PET-MAD, by heating in classical dynamics predicts that LaBi2SbO6 (space group #4) (temperature: 2400) has an onset temperature of the first change in average crystal symmetry in MD heating runs using a universal machine-learning potential of 825 K.